formula & symmetry & theory & result \\
\hline
monoclinic tungsten pentafluoride & C2/c, no. 15 & r2SCAN+U+rVV10 & site-resolved magnetic moment (W) 0.42 Bohr magnetons \\
Sr2La6Cu3IrO16 & C2/m & r2SCAN+U & formation energy relative to the convex hull 36 meV atom⁻¹; density 7.10 g/cc; SOC-corrected formation energy -2.755 eV/atom \\
monoclinic RbScGeTe3 & P2_1/m, no. 11 & r2SCAN + SOC & valence-band spin-splitting energy 0.00 meV; linear spin-splitting coefficient for holes 0.00 eV Å; spin splitting of the conduction band 0.00 meV; coefficient α of the linear-in-k spin splitting in the conduction band 0.00 eV Å \\
tetragonal Pd12In3Bi & P4/mmm, no. 123 & r²SCAN & nearest-neighbour bond length d(Pd–In) 2.81 Å; nearest-neighbour spacing d(Pd–Pd) 2.81 Å; nearest-neighbour bond length d(Pd–Bi) 2.84 Å \\